First-principles data

compound & space group & system & method & result \\
\hline
Ag$_4$Pt$_4$Bi & I4/mmm & - & DFT-PBEsol & bulk modulus K 159 GPa \\
Ni$_5$GaP & P4/mmm & (100)-plane biaxial strain: +1% & DFT (r2SCAN) & density of electronic states g(E) within roughly 0.2 eV on either side of the Fermi level 0.174 states/eV per atom; strain-induced change in total energy 2.196 meV per atom; average of the two in-plane principal stresses (tension taken as positive) 3.005 GPa \\